First-principles data

Crystal  Space group  Theory  Density of states within about 0.2 eV of the Fermi energy [states/eV per atom]  ⟨vF⟩ [10⁵ m/s]  G_Hill [GPa]  E_VRH [GPa]  Elastic tensor component C11 [GPa]  Elastic tensor component C12 [GPa]
ScGa  Pm-3m  r²SCAN  0.409  4.457  36.33  95.54  101.8  78.05